Calculated properties

| formula | symmetry | system | theory | remark | computed Eg [eV] | measured |
|---|---|---|---|---|---|---|
| LiLaTi2O6 | R3 | - | HSE06 | - | 4.27 | - |
| Lu2SSe2 | C2/m | ordered, space group Immm | DD-RSH-CAM | - | 2.07 | - |
| Be2Mg3Se2Te3 | R3m | biaxial ε∥ = +1%, (0001) plane | B3LYP | - | 2.79 | - |
| ZrPt3Ge2Si2 | Pm | on the lattice of ZrNi3Ge2Si2 | AM05 | - | 0.00 | - |
| titanium orthosilicate (TiSiO4) | Pmmm | biaxial ε∥ = -3%, (001) plane | HSE06 | - | 2.90 | - |
| silver(I) cyanide (AgCN) | R3m | - | vdW-DF-C09 | - | 2.50 | - |
| As2SSe2 | R-3m | ε_[11-20] = +2.4%, uniaxial | TM | - | 0.39 | unstrained As2SSe2 (amorphous): optical gap 1.62 eV (298 K, photon energy where absorption coefficient is about 8 cm-1, optical transmission) |
| Sc3Pd2Al3Ga | P-6 | - | PBEsol | - | 0.00 | - |
| Ag2Sb2MnTe6 | C2/m | - | HSE06 | - | 0.00 | - |
| Ga6AlN3As4 | Imm2 | shear strain of +2.25% between the [010] and [001] directions | HSE06 | - | 0.42 | - |
| Li5NBr2 | Immm | biaxial ε∥ = +3%, (001) plane | r2SCAN | - | 2.54 | - |
| CrRhNi2 | F222 | biaxial ε∥ = +2.4%, (001) plane | WC | - | 0.00 | - |
| MgLu2HfO6 | R3 | - | DD-r2SCANH | - | 7.38 | - |
| O'3-sodium nickel dioxide | - | biaxial ε∥ = -1.5%, (001) plane | r2SCAN | doubtful: the gap is so narrow that the bands may be crossed or inverted | 0.11 | - |
| MnAuCoGe | F-43m | - | HSE06 | - | 0.00 | - |
| B2NAs | - | sheet | GFN1-xTB (tight binding) | - | 1.26 | - |